Relaxed structures from a DFT study of an ordered alloy with Sn on 1 of 16 Ru sites in Ru (P63/mmc); neutral Ru15Sn cell of symmetry P-6m2, in tension along [0001]

They can include metastable forms, forms that only their symmetry keeps from distorting, and reference structures, such as a clean host or a free molecule. Many lattices were held, and may come from another functional.

The crystal with its guest (Ru15Sn), relaxed in r2SCAN with the lattice free:
{"group": "P-6m2", "cell": {"a": 5.452, "c": 8.626}, "sites": [["Ru", "1b", 0, 0, 0.5], ["Ru", "2i", "2/3", "1/3", 0.2505], ["Ru", "3j", 0.5025, 0.005, 0], ["Ru", "3k", 0.5036, 0.0072, 0.5], ["Ru", "6n", 0.1698, 0.3395, 0.2585], ["Sn", "1a", 0, 0, 0]]}

The crystal with its guest (Ru15Sn), relaxed in r2SCAN with its tensile strain held at 1% and its other strains free:
{"group": "P-6m2", "cell": {"a": 5.438, "c": 8.712}, "sites": [["Ru", "1b", 0, 0, 0.5], ["Ru", "2i", "2/3", "1/3", 0.2505], ["Ru", "3j", 0.5024, 0.0049, 0], ["Ru", "3k", 0.5036, 0.0071, 0.5], ["Ru", "6n", 0.1698, 0.3395, 0.2591], ["Sn", "1a", 0, 0, 0]]}

The crystal with its guest (Ru15Sn), relaxed in r2SCAN with its tensile strain held at 2.5% and its other strains free:
{"group": "P-6m2", "cell": {"a": 5.42, "c": 8.842}, "sites": [["Ru", "1b", 0, 0, 0.5], ["Ru", "2i", "2/3", "1/3", 0.2506], ["Ru", "3j", 0.5023, 0.0045, 0], ["Ru", "3k", 0.5035, 0.0069, 0.5], ["Ru", "6n", 0.1697, 0.3394, 0.2603], ["Sn", "1a", 0, 0, 0]]}

The crystal with its guest (Ru15Sn), relaxed in r2SCAN with its tensile strain held at 5% and its other strains free:
{"group": "P-6m2", "cell": {"a": 5.393, "c": 9.057}, "sites": [["Ru", "1b", 0, 0, 0.5], ["Ru", "2i", "2/3", "1/3", 0.2507], ["Ru", "3j", 0.5019, 0.0038, 0], ["Ru", "3k", 0.5032, 0.0065, 0.5], ["Ru", "6n", 0.1695, 0.3391, 0.2625], ["Sn", "1a", 0, 0, 0]]}

The crystal with its guest (Ru15Sn), relaxed in r2SCAN with its tensile strain held at 7.5% and its other strains free:
{"group": "P-6m2", "cell": {"a": 5.369, "c": 9.273}, "sites": [["Ru", "1b", 0, 0, 0.5], ["Ru", "2i", "2/3", "1/3", 0.2491], ["Ru", "3j", 0.5014, 0.0029, 0], ["Ru", "3k", 0.5032, 0.0064, 0.5], ["Ru", "6n", 0.1695, 0.339, 0.2659], ["Sn", "1a", 0, 0, 0]]}

The crystal with its guest (Ru15Sn), relaxed in r2SCAN with its tensile strain held at 10% and its other strains free:
{"group": "P-6m2", "cell": {"a": 5.345, "c": 9.489}, "sites": [["Ru", "1b", 0, 0, 0.5], ["Ru", "2i", "2/3", "1/3", 0.2406], ["Ru", "3j", 0.5008, 0.0016, 0], ["Ru", "3k", 0.5039, 0.0077, 0.5], ["Ru", "6n", 0.1694, 0.3387, 0.271], ["Sn", "1a", 0, 0, 0]]}

The crystal with its guest (Ru15Sn), relaxed in r2SCAN with its tensile strain held at 8.75% and its other strains free:
{"group": "P-6m2", "cell": {"a": 5.357, "c": 9.381}, "sites": [["Ru", "1f", "2/3", "1/3", 0.5], ["Ru", "2h", "1/3", "2/3", 0.2455], ["Ru", "3j", 0.1678, 0.3355, 0], ["Ru", "3k", 0.17, 0.3401, 0.5], ["Ru", "6n", 0.328, 0.164, 0.2681], ["Sn", "1e", "2/3", "1/3", 0]]}

The crystal with its guest (Ru15Sn), relaxed in r2SCAN with its tensile strain held at 12.5% and its other strains free:
{"group": "P-6m2", "cell": {"a": 5.321, "c": 9.704}, "sites": [["Ru", "1b", 0, 0, 0.5], ["Ru", "2i", "2/3", "1/3", 0.2307], ["Ru", "3j", 0, 0.5, 0], ["Ru", "3k", 0.5045, 0.0091, 0.5], ["Ru", "6n", 0.1687, 0.3373, 0.2761], ["Sn", "1a", 0, 0, 0]]}

The crystal with its guest (Ru15Sn), relaxed in r2SCAN with its tensile strain held at 15% and its other strains free:
{"group": "P-6m2", "cell": {"a": 5.298, "c": 9.92}, "sites": [["Ru", "1b", 0, 0, 0.5], ["Ru", "2i", "2/3", "1/3", 0.2247], ["Ru", "3j", 0.0012, 0.5006, 0], ["Ru", "3k", 0.5053, 0.0106, 0.5], ["Ru", "6n", 0.1675, 0.3351, 0.2806], ["Sn", "1a", 0, 0, 0]]}

The crystal with its guest (Ru15Sn), relaxed in r2SCAN with its tensile strain held at 17.5% and its other strains free:
{"group": "P-6m2", "cell": {"a": 5.275, "c": 10.135}, "sites": [["Ru", "1b", 0, 0, 0.5], ["Ru", "2i", "2/3", "1/3", 0.2202], ["Ru", "3j", 0.0016, 0.5008, 0], ["Ru", "3k", 0.5064, 0.0128, 0.5], ["Ru", "6n", 0.1669, 0.3338, 0.2852], ["Sn", "1a", 0, 0, 0]]}

The crystal with its guest (Ru15Sn), relaxed in r2SCAN with its tensile strain held at 11.23% and its other strains free:
{"group": "P-6m2", "cell": {"a": 5.333, "c": 9.595}, "sites": [["Ru", "1b", 0, 0, 0.5], ["Ru", "2i", "2/3", "1/3", 0.2347], ["Ru", "3j", 0.5003, 0.0005, 0], ["Ru", "3k", 0.5041, 0.0083, 0.5], ["Ru", "6n", 0.1688, 0.3375, 0.2733], ["Sn", "1a", 0, 0, 0]]}

The crystal with its guest (Ru15Sn), relaxed in PBEsol with the lattice free:
{"group": "P-6m2", "cell": {"a": 5.426, "c": 8.597}, "sites": [["Ru", "1b", 0, 0, 0.5], ["Ru", "2i", "2/3", "1/3", 0.2504], ["Ru", "3j", 0.5023, 0.0046, 0], ["Ru", "3k", 0.5034, 0.0067, 0.5], ["Ru", "6n", 0.1697, 0.3394, 0.2583], ["Sn", "1a", 0, 0, 0]]}

The crystal with its guest (Ru15Sn), relaxed in PBEsol with its tensile strain held at 1% and its other strains free:
{"group": "P-6m2", "cell": {"a": 5.413, "c": 8.683}, "sites": [["Ru", "1b", 0, 0, 0.5], ["Ru", "2i", "2/3", "1/3", 0.2505], ["Ru", "3j", 0.5022, 0.0044, 0], ["Ru", "3k", 0.5034, 0.0067, 0.5], ["Ru", "6n", 0.1697, 0.3394, 0.2589], ["Sn", "1a", 0, 0, 0]]}

The crystal with its guest (Ru15Sn), relaxed in PBEsol with its tensile strain held at 2.5% and its other strains free:
{"group": "P-6m2", "cell": {"a": 5.394, "c": 8.812}, "sites": [["Ru", "1b", 0, 0, 0.5], ["Ru", "2i", "2/3", "1/3", 0.2506], ["Ru", "3j", 0.5021, 0.0041, 0], ["Ru", "3k", 0.5033, 0.0065, 0.5], ["Ru", "6n", 0.1696, 0.3392, 0.2601], ["Sn", "1a", 0, 0, 0]]}

The crystal with its guest (Ru15Sn), relaxed in PBEsol with its tensile strain held at 5% and its other strains free:
{"group": "P-6m2", "cell": {"a": 5.368, "c": 9.026}, "sites": [["Ru", "1b", 0, 0, 0.5], ["Ru", "2i", "2/3", "1/3", 0.2506], ["Ru", "3j", 0.5017, 0.0033, 0], ["Ru", "3k", 0.5029, 0.0059, 0.5], ["Ru", "6n", 0.1694, 0.3389, 0.2623], ["Sn", "1a", 0, 0, 0]]}

The crystal with its guest (Ru15Sn), relaxed in PBEsol with its tensile strain held at 7.5% and its other strains free:
{"group": "P-6m2", "cell": {"a": 5.344, "c": 9.241}, "sites": [["Ru", "1b", 0, 0, 0.5], ["Ru", "2i", "2/3", "1/3", 0.2501], ["Ru", "3j", 0.5012, 0.0025, 0], ["Ru", "3k", 0.5027, 0.0054, 0.5], ["Ru", "6n", 0.1693, 0.3386, 0.2651], ["Sn", "1a", 0, 0, 0]]}

The crystal with its guest (Ru15Sn), relaxed in PBEsol with its tensile strain held at 10% and its other strains free:
{"group": "P-6m2", "cell": {"a": 5.321, "c": 9.456}, "sites": [["Ru", "1f", "2/3", "1/3", 0.5], ["Ru", "2h", "1/3", "2/3", 0.2437], ["Ru", "3j", 0.1675, 0.335, 0], ["Ru", "3k", 0.1698, 0.3396, 0.5], ["Ru", "6n", 0.3281, 0.1641, 0.2697], ["Sn", "1e", "2/3", "1/3", 0]]}

The crystal with its guest (Ru15Sn), relaxed in PBEsol with its tensile strain held at 15% and its other strains free:
{"group": "P-6m2", "cell": {"a": 5.274, "c": 9.886}, "sites": [["Ru", "1b", 0, 0, 0.5], ["Ru", "2i", "2/3", "1/3", 0.2262], ["Ru", "3j", 0.0007, 0.5003, 0], ["Ru", "3k", 0.5043, 0.0085, 0.5], ["Ru", "6n", 0.1681, 0.3362, 0.2788], ["Sn", "1a", 0, 0, 0]]}

The crystal with its guest (Ru15Sn), relaxed in PBEsol with its tensile strain held at 17.5% and its other strains free:
{"group": "P-6m2", "cell": {"a": 5.25, "c": 10.101}, "sites": [["Ru", "1f", "2/3", "1/3", 0.5], ["Ru", "2h", "1/3", "2/3", 0.2212], ["Ru", "3j", 0.166, 0.332, 0], ["Ru", "3k", 0.172, 0.344, 0.5], ["Ru", "6n", 0.3317, 0.1659, 0.2835], ["Sn", "1e", "2/3", "1/3", 0]]}

The crystal with its guest (Ru15Sn), relaxed in PBEsol with its tensile strain held at 12.5% and its other strains free:
{"group": "P-6m2", "cell": {"a": 5.297, "c": 9.671}, "sites": [["Ru", "1b", 0, 0, 0.5], ["Ru", "2i", "2/3", "1/3", 0.2328], ["Ru", "3j", 0.5001, 0.0002, 0], ["Ru", "3k", 0.5037, 0.0073, 0.5], ["Ru", "6n", 0.1686, 0.3373, 0.2743], ["Sn", "1a", 0, 0, 0]]}

The crystal with its guest (Ru15Sn), relaxed in RPBE with the lattice free:
{"group": "P-6m2", "cell": {"a": 5.515, "c": 8.733}, "sites": [["Ru", "1b", 0, 0, 0.5], ["Ru", "2i", "2/3", "1/3", 0.2505], ["Ru", "3j", 0.5025, 0.005, 0], ["Ru", "3k", 0.5036, 0.0072, 0.5], ["Ru", "6n", 0.1699, 0.3398, 0.2587], ["Sn", "1a", 0, 0, 0]]}

The crystal with its guest (Ru15Sn), relaxed in RPBE with its tensile strain held at 1% and its other strains free:
{"group": "P-6m2", "cell": {"a": 5.502, "c": 8.82}, "sites": [["Ru", "1b", 0, 0, 0.5], ["Ru", "2i", "2/3", "1/3", 0.2505], ["Ru", "3j", 0.5024, 0.0048, 0], ["Ru", "3k", 0.5036, 0.0072, 0.5], ["Ru", "6n", 0.1699, 0.3398, 0.2593], ["Sn", "1a", 0, 0, 0]]}

The crystal with its guest (Ru15Sn), relaxed in RPBE with its tensile strain held at 2.5% and its other strains free:
{"group": "P-6m2", "cell": {"a": 5.483, "c": 8.951}, "sites": [["Ru", "1f", "2/3", "1/3", 0.5], ["Ru", "2h", "1/3", "2/3", 0.2506], ["Ru", "3j", 0.1689, 0.3378, 0], ["Ru", "3k", 0.1701, 0.3403, 0.5], ["Ru", "6n", 0.327, 0.1635, 0.2606], ["Sn", "1e", "2/3", "1/3", 0]]}

The crystal with its guest (Ru15Sn), relaxed in RPBE with its tensile strain held at 5% and its other strains free:
{"group": "P-6m2", "cell": {"a": 5.457, "c": 9.169}, "sites": [["Ru", "1b", 0, 0, 0.5], ["Ru", "2i", "2/3", "1/3", 0.2507], ["Ru", "3j", 0.5019, 0.0038, 0], ["Ru", "3k", 0.5032, 0.0064, 0.5], ["Ru", "6n", 0.1697, 0.3393, 0.2628], ["Sn", "1a", 0, 0, 0]]}

The crystal with its guest (Ru15Sn), relaxed in RPBE with its tensile strain held at 7.5% and its other strains free:
{"group": "P-6m2", "cell": {"a": 5.433, "c": 9.388}, "sites": [["Ru", "1b", 0, 0, 0.5], ["Ru", "2i", "2/3", "1/3", 0.2495], ["Ru", "3j", 0.5015, 0.0029, 0], ["Ru", "3k", 0.5032, 0.0063, 0.5], ["Ru", "6n", 0.1696, 0.3391, 0.2663], ["Sn", "1a", 0, 0, 0]]}

The crystal with its guest (Ru15Sn), relaxed in RPBE with its tensile strain held at 10% and its other strains free:
{"group": "P-6m2", "cell": {"a": 5.41, "c": 9.606}, "sites": [["Ru", "1f", "2/3", "1/3", 0.5], ["Ru", "2h", "1/3", "2/3", 0.2423], ["Ru", "3j", 0.1676, 0.3352, 0], ["Ru", "3k", 0.1703, 0.3407, 0.5], ["Ru", "6n", 0.3278, 0.1639, 0.2711], ["Sn", "1e", "2/3", "1/3", 0]]}

The crystal with its guest (Ru15Sn), relaxed in RPBE with its tensile strain held at 15% and its other strains free:
{"group": "P-6m2", "cell": {"a": 5.363, "c": 10.043}, "sites": [["Ru", "1b", 0, 0, 0.5], ["Ru", "2i", "2/3", "1/3", 0.2255], ["Ru", "3j", 0.0007, 0.5004, 0], ["Ru", "3k", 0.505, 0.0099, 0.5], ["Ru", "6n", 0.1678, 0.3357, 0.2805], ["Sn", "1a", 0, 0, 0]]}

The crystal with its guest (Ru15Sn), relaxed in RPBE with its tensile strain held at 17.5% and its other strains free:
{"group": "P-6m2", "cell": {"a": 5.34, "c": 10.261}, "sites": [["Ru", "1f", "2/3", "1/3", 0.5], ["Ru", "2h", "1/3", "2/3", 0.2207], ["Ru", "3j", 0.1661, 0.3321, 0], ["Ru", "3k", 0.1728, 0.3456, 0.5], ["Ru", "6n", 0.3324, 0.1662, 0.2852], ["Sn", "1e", "2/3", "1/3", 0]]}

The crystal with its guest (Ru15Sn), relaxed in RPBE with its tensile strain held at 12.5% and its other strains free:
{"group": "P-6m2", "cell": {"a": 5.386, "c": 9.824}, "sites": [["Ru", "1b", 0, 0, 0.5], ["Ru", "2i", "2/3", "1/3", 0.2316], ["Ru", "3j", 0.5001, 0.0002, 0], ["Ru", "3k", 0.5043, 0.0085, 0.5], ["Ru", "6n", 0.1685, 0.337, 0.2759], ["Sn", "1a", 0, 0, 0]]}
